compound	space group	system	theory	remark	result
GaAuYHg	F-43m, #216	on the lattice of MgYAuGa	DFT-HSE06	doubtful	average band velocity magnitude at E_F 9.655 10⁵ m/s
ZnTi	P4/nmm, #129	on the lattice of TiAg	DFT-r2SCAN	doubtful	average band velocity magnitude at E_F 2.788 10⁵ m/s
α-cobalt	P63/mmc, #194	-	DFT-PBEsol	doubtful	average band velocity magnitude at E_F 3.468 10⁵ m/s
InAgCa2	P4/mmm, #123	-	DFT (LDA)	doubtful	average band velocity magnitude at E_F 5.629 10⁵ m/s
ZnCu2Hf	P4/mmm, #123	on the lattice of HfIr2Zn	HSEsol+SOC	doubtful	average band velocity magnitude at E_F 4.175 10⁵ m/s
CuAu2Mo	P4mm, #99	-	DFT-PBEsol	doubtful	average band velocity magnitude at E_F 4.005 10⁵ m/s
CuNiRuTa	Pmmm, #47	on the lattice of TaRuPtCu	DFT-PBEsol	doubtful	average band velocity magnitude at E_F 3.393 10⁵ m/s
Ga2MgGe	P4/mmm, #123	-	MS-B86bl	doubtful	average band velocity magnitude at E_F 9.035 10⁵ m/s
aluminum antimonide (AlSb)	P63/mmc, #194	-	TM	-	average band velocity magnitude at E_F 8.549 10⁵ m/s; E − E_ZB 75.09 meV atom⁻¹
NiAs-type titanium monosulfide	-	-2.4% biaxial strain in the (10-10) plane	DFT-HSE06	-	average band velocity magnitude at E_F 3.466 10⁵ m/s; energy difference ΔE with respect to the unstrained lattice 13.84 meV atom⁻¹; half-trace of the in-plane stress tensor (compression negative) -7.299 GPa
RhWTaTi	F-43m, #216	-	MVS	-	average band velocity magnitude at E_F 3.659 10⁵ m/s
L12 AgPt3	Pm-3m, #221	+0.8% uniaxial strain along [001]	rVV10	-	average band velocity magnitude at E_F 3.944 10⁵ m/s; energy difference ΔE with respect to the unstrained lattice 0.323 meV atom⁻¹; uniaxial normal stress (compression negative) 0.766 GPa
Cu2YLa	Fm-3m, #225	-	DFT-PBEsol	doubtful	average band velocity magnitude at E_F 3.466 10⁵ m/s
GaCu2Si	P4/mmm, #123	-	DFT (LDA)	doubtful	average band velocity magnitude at E_F 9.218 10⁵ m/s
LuLaS2	R3m, #160	-	DFT-r2SCAN	doubtful	average band velocity magnitude at E_F 3.718 10⁵ m/s
AlZn3	C2/m, #12	+2% biaxial strain in the (010) plane	HISS	doubtful	average band velocity magnitude at E_F 14.55 10⁵ m/s